DFT results

With RPBE, we obtain for A15 Mo3Al (Pm-3n) a density of electronic states g(E) within roughly 0.4 eV on either side of the Fermi level of 0.450 states/eV per atom. Calculations on Bi replacing S in MoNbSe₂S₂ (P6̄m2) (Bi doping level: 25%) with r2SCAN+D3(BJ)-ATM yield a density of electronic states g(E) within roughly 0.4 eV on either side of the Fermi level of 0.515 states/eV per atom. With GFN1-xTB (tight binding), we obtain for GeCSi₆ (Cm) a density of electronic states g(E) within roughly 0.4 eV on either side of the Fermi level of 0.106 states/eV per atom. With r2SCAN, we obtain for PdPt₂TiSi₄ (Pm) a density of electronic states g(E) within roughly 0.4 eV on either side of the Fermi level of 0.444 states/eV per atom. Calculations on ZrV2 (I41/amd) (under +2.4% of biaxial strain in the (001) plane) with LAK (remark: doubtful: it relaxed to a cell whose proportions differ from the given one's by over 8%) yield a density of electronic states g(E) within roughly 0.4 eV on either side of the Fermi level of 2.336 states/eV per atom. Calculations on PtCuS2 (P4/mmm) with r2SCAN (remark: doubtful) yield a density of electronic states g(E) within roughly 0.4 eV on either side of the Fermi level of 0.522 states/eV per atom. Calculations on Zr replacing Sc in ScTe (P6₃/mmc) (Zr doping level: 6.25%) with LDA yield a density of electronic states g(E) within roughly 0.4 eV on either side of the Fermi level of 0.590 states/eV per atom. With PBE, we obtain for InNi₆As (P4/mmm) a density of electronic states g(E) within roughly 0.4 eV on either side of the Fermi level of 0.766 states/eV per atom. Calculations on Sb substituting for Te in PtTe (R-3m) (25% Sb) with rev-vdW-DF2 yield a density of electronic states g(E) within roughly 0.4 eV on either side of the Fermi level of 0.525 states/eV per atom. Calculations on Th2Cd (I4/mcm) with r2SCAN yield a density of electronic states g(E) within roughly 0.4 eV on either side of the Fermi level of 1.063 states/eV per atom. With PBEsol, we obtain for MoW₂Ge₂Si₄ (Cm) a density of electronic states g(E) within roughly 0.4 eV on either side of the Fermi level of 0.172 states/eV per atom. With PBE+D3(BJ), we obtain for a neutral vacancy on the S sublattice (next to 3 Nb) in MoNbS₄ (P6̄m2) (24 atoms per supercell) a density of electronic states g(E) within roughly 0.4 eV on either side of the Fermi level of 0.277 states/eV per atom.